Calculated properties

compound	space group	method	result
double perovskite OsZnSr2O6	-	r²SCAN	calculated bandgap 0.0 eV
Sc2NiCuGa4	Amm2	r²SCAN	single-crystal elastic constant C44 57.8 GPa; single-crystal elastic constant C55 81.3 GPa; single-crystal elastic constant C66 108 GPa
orthorhombic Ir6Ru5Mn	Cmmm, No. 65	r²SCAN	average Bader charge of Mn 0.93 e; average Bader charge of Ru 0.24 e; average Bader charge of Ir -0.35 e
orthorhombic Cd2OS	Pnma, No. 62	r²SCAN	Cd 4d electron count per atom (filled states) 9.9; VBM-referenced center of mass of the occupied Cd 4d partial DOS -7.45 eV; O 2p electron count per atom (filled states) 5.3; VBM-referenced center of mass of the occupied O 2p partial DOS -2.42 eV; S 3p electron count per atom (filled states) 5.2; VBM-referenced center of mass of the occupied S 3p partial DOS -2.06 eV
monoclinic Ir4Ge5	P2_1/m, No. 11	r²SCAN	density of states at the Fermi energy 0.16 per eV per atom
monoclinic C12H8CuN6O7	C2/c, No. 15	r²SCAN+rVV10	saturation magnetization 0.033 T
orthorhombic GaY2As	Cmcm, No. 63	r²SCAN	R(450 nm) 40 %; R(550 nm) 39 %; R(633 nm) 40 %; R(650 nm) 40 %
tetragonal CdCs3Br5	I4/mcm, No. 140	r²SCAN+rVV10	main component Vzz of the EFG tensor at Cd -1.68 ×10²¹ V/m²; Cd-site field-gradient asymmetry parameter 0.00